Calculated properties

## a-GaZnO (Ga:Zn = 2:1), Zn atom (bonded to 3 O; to 4 O without the defect; 2.57 Å from the defect) at an O vacancy with one H 2.8 Å away (charge -1; as H on metal; the missing O was bonded to 2 Ga and 1 Zn; the metals nearest to the vacant site are Ga at 1.5 Å, Ga at 1.5 Å, Zn at 2.6 Å, Ga at 3.5 Å and Zn at 3.5 Å)
r²SCAN results
remark: not checked against measurements; a learned potential made the glass; metals trap two of the electrons; without the cell's charged background, about 0.2 eV higher per unit of positive charge; with the core hole its sign may differ
initial-state zinc 1s core-electron binding energy minus its mean value in the film without defects: 0.30 eV
initial-state contribution to the Zn 1s binding energy shift, referenced to the same atom with no defect present: 0.93 eV

## O dangling bond (backed by two Al) with Cl in place of the O near the interface of amorphous Al2O3 on monolayer MoS2, d_int = 2.0 Å (in a-Al2O3, from interface #2)
HISS results
remark: one site in one model; shallow levels aren't counted
energetically favoured defect charge q throughout the energy gap of single-layer MoS2: 0.00 e

## gaseous Al(OMe)2, name: dimethoxoaluminium
binary-encounter-Bethe (BEB) theory on Hartree-Fock orbitals with an ωB97M-V threshold results
remark: this method missed its lab check
peak electron-impact TICS: 11.3 Å²

## lone Bi adatom on stepped Al(111) at the B step (triangular microfacet)
PBEsol results
remark: the same calculation in r2SCAN+rVV10 missed its lab check on metal adatoms
adsorption energy at the base of the step, with respect to an isolated atom (negative means binding): -3.561 eV

## amorphous Ga-Zn oxide (Ga:Zn = 1:1), Ga atom (with a share of the trapped electrons; neighbours O at 1.91, 1.92 and 1.99 Å; nearest metal Zn at 2.53 Å; 1.58 Å from the defect) at an O vacancy with one H 2.5 Å away (charge -1; as H on metal; the missing O was bonded to 1 Ga and 2 Zn; the metals nearest to the vacant site are Ga at 1.6 Å, Zn at 1.7 Å, Zn at 2.2 Å, Ga at 2.9 Å and Ga at 3.3 Å)
r²SCAN results
remark: such values missed their lab check; a learned potential made the glass; metals trap two of the electrons
nuclear quadrupole coupling constant C_Q of ⁷¹Ga: 38.6 MHz
η_Q: 0.47

## rutile TiO2 [P42/mnm, No. 136], Os replacing Ti (Os_Ti), charge +1, spin 3/2, about D2h symmetry, nucleus: Ti with 6 O at 1.91 to 2.01 Å, 3.6 Å from the atom with the most spin, mean of 4 alike
PBEsol on HSE06 geometries results
remark: not checked against measurements
⁴⁷Ti quadrupolar coupling constant: -15.4 MHz

## short-circuited TiN(111)/Hf0.5Zr0.5O2(001)/TiN(111) capacitor with a polar Pca2_1 film and N-terminated electrodes, 10 cation planes thick, ordered alloy, rock-salt TiN strained to fit the film, abrupt single-domain model, polarization counted from cubic fluorite, at the interface that the polarization points toward
r2SCAN+rVV10 results
remark: not checked against measurements; an electrode reconstructed; the film reconstructed here
interfacial O–Ti contact density (O in the film, Ti in the electrode): 1.3 per nm²
length of the shortest contact between oxygen in the film and titanium in the electrode: 1.99 Å
avg. contact length, film O to electrode Ti: 1.99 Å
interfacial Hf–N contact density (Hf in the film, N in the electrode): 6.3 per nm²
length of the shortest contact between hafnium in the film and nitrogen in the electrode: 2.27 Å
avg. contact length, film Hf to electrode N: 2.57 Å

## slab model of the tetragonal ZrO2 (101) surface (P42/nmc, free-standing, 6 cation layers), Miller indices based on a 3.6 × 3.6 × 5.2 Å unit cell, unpassivated, 1 Mg_Zr + 1 V_O per 45 Å² cell, Mg in the first subsurface cation layer
r2SCAN+rVV10 results
remark: not checked against measurements; the k-mesh can miss a band edge
IE (dopant-side face): 6.18 eV
VBM depth below the far-side vacuum level: 7.14 eV
electron affinity of the surface near the dopants: 1.93 eV
far-side electron affinity: 2.89 eV
calculated electronic band gap (counting any surface states): 4.26 eV